Simulation summary

When a nitrogen-on-oxygen substitution neighboring a boron-on-silicon substitution in low quartz (O2Si) (ground-state configuration in each charge state) is calculated with DD-r2SCAN (remark: not checked against measurements), the charge-state +1 relaxation volume, Fermi level pinned to the valence band edge is -25.6 Å3 and the defect relaxation volume in charge state +1 at E_F = E_CBM is -4.9 Å3.
When the recoil ejection of Ge from the surface of pristine Ge(100) in the p(2×2) buckled-dimer reconstruction after an uptake of 0.8 O atoms nm⁻² (kick along the outward normal to the Ge atom, which has 2 Ge-Ge and 1 Ge-O bonds to the surface and lies 0.07 Å below the highest atom, 1.28 nm² cell at 0 K, one trajectory after a recoil of 6.258 eV, the departing fragment being the kicked atoms with any ligands that hung on them, less any that have broken away) is calculated with r2SCAN molecular dynamics, the perpendicular kinetic energy of the ejecting fragment, t = 163.88 fs is 0.61 eV and the perpendicular kinetic energy of the ejecting fragment, t = 208.88 fs is 0.61 eV.